{"formula": "pyrochlore V2Lu2O7", "sg": "Fd-3m", "xc": "r2SCAN", "magnetic moment [μB per atom]": 0.2, "expt.": "saturation moment per atom = 0.169 μB (pyrochlore, 4.2 K)"}
{"formula": "YbSiTe3", "sg": "R-3", "xc": "r²SCAN+rVV10", "magnetic moment [μB per atom]": 0.0}
{"formula": "RuLa4N", "sg": "C2/m", "xc": "r²SCAN+rVV10", "magnetic moment [μB per atom]": 0.1}
{"formula": "Cu9Mn3La2P7", "sg": "P-6", "xc": "r2SCAN", "magnetic moment [μB per atom]": 0.2}